Calculated properties

| formula | space group | theory | highest LO frequency of the IR-active modes [cm^-1] |
|---|---|---|---|
| Cu3SeTaTe3 | R3m, rhombohedral | r²SCAN and r²SCAN+rVV10 | 272 |
| MgO6TeTi | P-31c, trigonal | r²SCAN | 760 |